Simulation summary

crystal	space group	system	theory	density of states within about 0.2 eV of the Fermi energy [states/eV per atom]
RbNaIn2Si2	P4mm, tetragonal	constrained to the KNaIn2Si2 lattice	HSEsol	0.122